SevenNet-0 (machine-learned potential) gives CuGeAsS (R3m, rhombohedral) a volume of 20.5 Å³ per atom.
PBEsol gives Pd5PtCu4 intermetallic (P2/m, monoclinic) a volume of 13.5 Å³ per atom.
HSE06 predicts that Ta3Sn intermetallic (Pm-3n, cubic) has a density of states within about 0.4 eV of the Fermi level of 0.770 states/eV per atom.
r²SCAN predicts that CuRu5Pt2Zn2 intermetallic (C2, monoclinic) has a formation energy of 0.08 eV per atom.
HSE06 predicts that the neutral Pt vacancy (site 1 of 3) in Yb3Pt4 intermetallic (R-3, rhombohedral) (28-atom simulation cell) (remark: doubtful: the average over energy may be far from the value at the Fermi level itself, and can even change the other way) has a density of states within about 0.4 eV of the Fermi level of 1.334 states/eV per atom.
PBEsol gives MgZnSiGeP4 (I-4, tetragonal) a mean electron effective mass of 0.46 electron masses.
PBEsol gives the neutral Cu vacancy in strontium nickel copper arsenide Sr2NiCuAs2 (P-6m2, hexagonal) (24-atom simulation cell) (remark: doubtful) a density of states within about 0.4 eV of the Fermi level of 0.494 states/eV per atom.
r²SCAN gives a neutral In-on-P antisite (site 5 of 6) in InGaAl4P6 (P3m1) (36-atom cell) a mean outward shift of the defect site's first shell of neighbours of 0.222 Å and a largest shift of a host atom of 0.236 Å.
HSE06 predicts that the (100) In2AsSb surface (P4/nmm, tetragonal) (t_film = 5.7 Å) (remark: doubtful: it includes the strain energy of another functional's geometry) has a surface energy of 0.25 J/m².
PBEsol predicts that SrCa5Zn4 intermetallic (P4/mmm, tetragonal) (remark: without LO-TO splitting) has a highest zone-center phonon frequency of 180 cm⁻¹.
CHGNet 0.3.0 (machine-learned potential) predicts that CoNi5 intermetallic (P4/mmm, tetragonal) has a volume of 10.8 Å³ per atom.
PBEsol predicts that BaCaZn2Sn2 intermetallic (P-3m1, trigonal) (remark: doubtful: it relaxed to a cell whose proportions differ from the given one's by over 8%) has a density of states within about 0.4 eV of the Fermi level of 0.272 states/eV per atom.
r²SCAN+SOC gives the (11-20) face of PtCu2Al2 intermetallic (P3m1, trigonal) (t_film = 6.1 Å) a work function of 4.68 eV.
vdW-DF3-opt2 gives the (100) face of calcium scandium selenide CaScSe2 (P4/nmm, tetragonal) (t_film = 6.0 Å) (remark: doubtful: it includes the strain energy of another functional's geometry) a surface energy of 1.00 J/m².
HSE06+D3(BJ) predicts that a substitutional In impurity at the S site in 2H-gallium(II) sulfide (substitution level 1/16) (remark: doubtful) has a net spin moment of the cell of 0.500 μB and a largest spin moment on one atom of 0.045 μB.
r²SCAN predicts that the (001) face of RhAu8 intermetallic (I4/mmm, tetragonal) (t_film = 8.1 Å) has a calculated band gap of 0.00 eV.
r²SCAN gives N substituting for O (site 2 of 3) in BaCaHf2O6 (Imm2) (1 in 18) a net spin moment of the cell of 1 μB and a largest spin moment on one atom of 0.703 μB.
PBEsol gives SrHOCl (P63mc, hexagonal) a volume of 18.0 Å³ per atom.
HSE06 gives the (110) surface of Sr3Bi2O (Cmcm) (7.5 Å film) a work function of 2.48 eV.
r²SCAN predicts that HfZr3Al2 intermetallic (P-3m1, trigonal) has a bulk modulus of 110 GPa.
PBEsol gives RuIr5Ga4 intermetallic (P4/mmm, tetragonal) (remark: without LO-TO splitting) a highest zone-center phonon frequency of 242 cm⁻¹.
PBEsol predicts that Ag substituting for Pd in Nb2Mn3Pd (P63/mmc) (1 in 6) (remark: doubtful: the average over energy may be far from the value at the Fermi level itself, and can even change the other way) has a density of states within about 0.4 eV of the Fermi level of 0.979 states/eV per atom.
HSEsol gives a sheet of magnesium telluride (MgTe) (R-3m, rhombohedral) (1-layer-thick film) an ionization potential of 6.54 eV.
HSE12s+SOC gives a sheet of Sn3S3Se2Te (Cm, monoclinic) (thickness of 2 layers) (remark: doubtful) an ionization potential of 6.06 eV.